[GFN1-xTB (tight binding)] moissanite-6H (silicon carbide), P63mc symmetry prior to optimization: ΔE relative to P3m1 = -4.71 meV/atom